| Compound | Symmetry | Functional | Remark | ΔH_f [eV per atom] |
|---|---|---|---|---|
| Zn2BiNbN4 | Pm, #6 | revPBE | doubtful: it includes the strain energy of another functional's geometry | 0.13 |
| InGa3As4 | Cc, #9 | DFT-PBEsol | - | -0.26 |